formula  space group  case  functional  remark  result
KZnP  No. 129  -  TASK  -  calculated smallest direct gap 1.114 eV
Fr2RbH3  I4/mmm  -  PBEsol  -  static dielectric constant 11.6
CsSnF2Br  No. 8  +0.75% axial strain in the [010] direction  PBEsol  -  lowest optical phonon at the zone centre (negative if imaginary) 45.89 cm⁻¹; mean electronic relative permittivity 3.270; long-wavelength refractive index (mean over directions) 1.808
HfZrTa2V4Ge4  No. 107  -  SCAN+rVV10  -  volume 15.5 Å³/atom
Tl4I3Cl  No. 8  -  r2SCAN+rVV10  -  calculated band gap 2.20 eV
Pd7Ga  No. 225  -  SOGGA  -  lowest optical phonon at the zone centre (negative if imaginary) 68.20 cm⁻¹
Ti2Ru3IrAl2  No. 123  -  optB88-vdW  -  density of states within about 0.2 eV of the Fermi level 0.303 states/eV per atom
Y3AsTe2  P-3m1  +0.75% biaxial strain in the (0001) plane  LDA  -  calculated band gap 0.00 eV
Pd2Au7  No. 162  -  LDA  -  volume 16.3 Å³/atom
TiGeSi2O8  No. 71  -  LDA+U  doubtful: it includes the strain energy of another functional's geometry  energy of mixing from GeSiO4 and TiSiO4 in the Cmmm structure 23.68 meV/atom
NbTaW4  No. 65  -  r2SCAN  -  volume 16.5 Å³/atom
Mg4SeTe3  No. 160  -  G0W0+BSE  -  refractive index at 589 nm with excitons 2.417
Ta2PtCu3  No. 166  -  optB88-vdW  -  density of states within about 0.2 eV of the Fermi level 1.109 states/eV per atom
Sc2AuIn  No. 123  at a pressure of 1 GPa  r2SCAN-L  -  density of states within about 0.2 eV of the Fermi level 0.759 states/eV per atom
SrMgAu2Sn2  P-3m1  -  HSE06  -  volume 24.1 Å³/atom
Cd2ZnSSe2  No. 156  -  Stillinger-Weber (force field)  -  lowest optical phonon at the zone centre (negative if imaginary) 38.48 cm⁻¹